Calculated properties

Calculations on the reaction Zr* + TMEDA(g) → Zr(TMEDA)* (TMEDA = tetramethylethylenediamine) at a top Zr atom (originally bonded to 6 F) on β-ZrF₄ (-111) facet (1.80 nm² cell) with RPBE//r2SCAN+rVV10 (remark: not checked against measurements) yield a ΔE of ligand uptake of 0.20 eV.
With rev-vdW-DF2//r2SCAN+rVV10, we obtain for the reaction Hf(C2H5)3* + Cl* + C2H6(g) → Hf(C2H5)4* + HCl(g) at a top Hf atom (originally bonded to 4 O and 3 Cl) on Cl-covered monoclinic HfO₂(-111), 9.2 Cl atoms/nm² (1.31 nm² cell) (remark: not checked against measurements; includes the strain of a crowded layer; may include a rearrangement of the surface) a ΔE of ligand uptake of 2.68 eV.
With r2SCAN+rVV10, we obtain for the reaction Al* + TMEDA(g) → Al(TMEDA)* (TMEDA = tetramethylethylenediamine) at a top Al atom (originally bonded to 3 O and 3 F) on fluorinated α-Al2O3(0001), with 15.3 F per nm² (1.37 nm² cell) (remark: not checked against measurements; a state may be metastable) a ΔE of ligand uptake of -0.46 eV.
With HSE06-D3(BJ)//r2SCAN+rVV10, we obtain for the reaction Zn(acac)* + F* + Hacac(g) → Zn(acac)2* + HF(g) at a top Zn atom (originally bonded to 4 F and 1 O) on fluorinated wurtzite ZnO (10-10) surface with an F coverage of 11.9 nm⁻² (1.34 nm² cell) (remark: not checked against measurements; crowded by its periodic images; the surface is metastable, as it has a lower form) a ΔE of ligand uptake of -0.52 eV.